At the PBE level, In8SeSTe6 [Cmm2] (+3% uniaxial strain along [001], other dimensions held) shows a strain energy of 2.659 meV/atom and a σ (uniaxial, tension positive) of 0.852 GPa. According to PBEsol, trigonal Cd4SSe2Te [P3m1] (+2% biaxial strain parallel to (0001), zero out-of-plane strain) has a strain energy of 6.784 meV/atom and a direction-averaged in-plane stress σ_ip (positive for tension) of 2.058 GPa.